First-principles data

Within HSE06+D3(BJ), P4Se2S3 (space group C2/c) (on the lattice of As4Se2S3) is found to have a computed direct gap E_g,dir of 1.612 eV and a median optical excitation energy of 5.372 eV.
Within HSE06, In2Zn5Se8 (space group #119) (in the unit cell of Zn5In2S8) is found to have a computed direct gap E_g,dir of 2.323 eV.
LaAgO2 (space group P63/mmc) (on the lattice of GdAgO2) was studied in r2SCAN, where its computed direct gap E_g,dir equals 3.480 eV.
Within LDA, PbTlI2Br (space group #47) (under 2 GPa) is found to have a computed direct gap E_g,dir of 1.154 eV.
Within rev-vdW-DF2, ZrGeO4 (space group #125) ((001) plane strained biaxially by +2%, remaining dimensions unchanged) is found to have a computed direct gap E_g,dir of 3.490 eV.
SnC9Si2 (space group #115) (under uniaxial strain of +3.6% in the [110] direction) was studied in HSE06 (remark: doubtful), where its computed direct gap E_g,dir equals 0.852 eV.
Within evGW0@r²SCAN, BaYLiSe3 (space group P21/m) is found to have a computed direct gap E_g,dir of 2.762 eV.
Cd2CaCs2S4 (space group #12) was studied in HSE06, where its computed direct gap E_g,dir equals 2.992 eV and its orientationally averaged effective hole mass (harmonic average) equals 0.914 m_e.
Within B1WC, ordered Ga0.6Al0.4P0.4Sb0.6 (space group #119) is found to have a computed direct gap E_g,dir of 1.004 eV.
SnSe2 (space group #166) was studied in rMS-RPBEl, where its computed direct gap E_g,dir equals 0.977 eV. When SnSe2 (CdI2 type, P-3m1) is measured, the smallest direct gap is 1.97 eV (single crystal, 77 K, allowed direct transitions, optical absorption edge).
C16H8Te3 (space group #19) was studied in rVV10, where its computed direct gap E_g,dir equals 1.727 eV.
Within HSE06, ZnPb4S4Se (space group #160) is found to have a computed direct gap E_g,dir of 1.280 eV.